## Co$_3$NiCu$_3$ (I4mm), (1 0 0) face, thickness t = 6.2 Å
r²SCAN results
work function: 4.39 eV

## Ba$_5$ZnIn$_2$, (010)-oriented film, approximately 7 Å thick, indexed in the ordered unit cell, with Sr on the outermost Ba sites
optB88-vdW results
work function: 2.55 eV

## Sr8N4O (F-43m), (001) surface, 10.8 Å film
LDA results
work function: 2.75 eV

## ordered Hf$_{0.5}$Zr$_{0.5}$Ga (I4$_1$md), (1 1 0) face, thickness t = 6.8 Å
PBEsol results
work function: 4.43 eV

## Ti$_2$VIr$_3$ (P4/mmm), (1 0 1) face, thickness t = 11.0 Å
r²SCAN results
work function: 3.74 eV

## Sc$_2$Ru$_3$Al (Cmmm), (0 1 0) face, thickness t = 13.1 Å
LDA results
work function: 3.96 eV

## IrGe (Pnma), (110) surface, 4.5 Å film
HSE03 results
work function: 4.84 eV

## YMnSiN, (100) film, about 7 Å thick (on the ordered crystal's own axes), with Ni for the outermost Mn
HSE06 results
remark: doubtful
work function: 3.38 eV

## Nb$_2$WMo$_6$ (C2/m), (1 1 0) face, thickness t = 8.4 Å
r²SCAN results
work function: 3.97 eV

## Nb$_3$AsP$_2$ (Fdd2), (0 1 0) face, thickness t = 10.7 Å
PBEsol results
work function: 3.98 eV

## BaCu2Si (P63/mmc), (10-10) surface, 10.7 Å film
r²SCAN results
work function: 2.79 eV

## Li$_3$OsO$_4$ (C2/m), (0 1 0) face, thickness t = 7.2 Å
r2SCAN+D3(BJ) results
remark: not the ground state
work function: 4.93 eV

## BaNiAuP (P4/nmm), (1 0 0) face, thickness t = 5.8 Å
r²SCAN results
work function: 3.00 eV

## In5P3As2 (C2), (100) surface, 4.7 Å film
EV93 results
work function: 3.80 eV

## Ba$_2$Au$_6$ZnGa (R-3m), (11-20) face, thickness t = 10.3 Å
N12 results
work function: 3.68 eV

## TaSiTe (P4/nmm), two-dimensional structure, 3-layer
rVV10 results
work function: 4.33 eV

## samarium vanadate (SmVO$_4$), (101)-oriented film, thickness ~9 Å, S replacing the outermost O atoms
PBEsol results
work function: 5.63 eV

## MgLa$_2$ (Cmcm), (1 0 0) face, thickness t = 5.7 Å
PBEsol results
work function: 3.03 eV

## Hf$_2$TaMoSi$_2$ (Pmc2$_1$), (0 1 0) face, thickness t = 16.5 Å
PBEsol results
work function: 4.20 eV

## BaSrPtZn (R3m), (11-20) face, thickness t = 8.9 Å
r²SCAN results
work function: 2.63 eV

## Hf2Se3 (C2/c), (010) surface, 16.7 Å film
LDA results
work function: 4.26 eV

## HfCu$_2$ (P6/mmm), (11-20) face, thickness t = 8.4 Å
optB88-vdW results
work function: 4.60 eV

## Sc$_6$Te$_2$Se (C2/m), (0 1 0) face, thickness t = 3.8 Å
PBEsol results
work function: 3.16 eV

## Sr$_2$PbGe$_2$ (Cmmm), (1 0 0) face, thickness t = 8.1 Å
HSE06 results
work function: 3.16 eV